Calculated properties

formula, symmetry, case, functional, remark, result
CdRhF6, "R-3, No. 148", -, GGA-PBEsol, -, density of states within about 0.2 eV of the Fermi level 0.844 states/eV per atom; spin polarisation near the Fermi level -97.02 %; largest spin moment on one atom 0.580 μB
Ba2Al2Se5, "P-3m1, No. 164", -, DD-r²SCANH, -, calculated band gap 3.15 eV
K3AgCl4, "Cmmm, No. 65", -, r²SCAN+D4, without LO-TO splitting, highest zone-center phonon frequency 201 cm⁻¹
ZrRhPdCu, "Pmmm, No. 47", -, DFT-LDA, doubtful: it includes the strain energy of another functional's geometry, formation energy -0.65 eV per atom
Cu2Ga2Se3S, "C2, No. 5", -, HSE, -, lowest optical phonon at the zone centre (negative if imaginary) 66.02 cm⁻¹
MgHfSiO5, "Cc, No. 9", pressure: 12 GPa, r²SCAN, -, volume 11.1 Å³ per atom
V2AlZn5, C222, -, MACE-MPA-0 (machine-learned potential), -, bulk modulus 105 GPa
Nb2W3Ta4, "P-3m1, No. 164", -, HSE, without LO-TO splitting, highest zone-center phonon frequency 224 cm⁻¹
Sr3InO, "Pm-3m, No. 221", -, SevenNet-0 (machine-learned potential), -, volume 28.3 Å³ per atom
Cs3RbCu2P2, "Pm, No. 6", -, HSE, -, volume 32.7 Å³ per atom
Cd2Hg2ZnSe5, Cm, +1.5% biaxial strain in the (001) plane, Stillinger-Weber (force field), -, volume 27.2 Å³ per atom
Ca2Zn3CdSe2Te4, C2, -, HSE, -, calculated smallest direct gap 1.902 eV
ZrCdGa2, "P4/mmm, No. 123", -, HSE, -, bulk modulus 100 GPa
L10 AuCu, "P4/mmm, No. 123", -0.8% [001] uniaxial strain, N12, without LO-TO splitting, highest zone-center phonon frequency 200 cm⁻¹
ScRuNiSn, F-43m, -, HSE, -, volume 15.6 Å³ per atom
ZrSnS2Te2, "P3m1, No. 156", +1.5% [11-20] uniaxial strain, r²SCAN+D3(BJ), without LO-TO splitting, highest zone-center phonon frequency 300 cm⁻¹